| Crystal | System | Functional | Remark | Bader charge of the attacked Ge [e] | Bader charge of the leaving Ge [e] | Bader charge of the molecule's F [e] | Bader charge of the transferred H [e] |
|---|---|---|---|---|---|---|---|
| a-GeSe | reaction Ge-Ge + HF → Ge-F + H-Ge of one molecule with one Ge-Ge bond, at one 2.62 Å bond picked for a low transition state, with the attacked Ge bonded to 2 Se and 2 Ge, and the leaving Ge to 1 Se and 2 Ge at angles of 81° and 101° to the bond, with the molecule beside it, before it reacts | r2SCAN+rVV10 | a learned potential made the glass | 0.59 | 0.50 | -0.81 | 0.63 |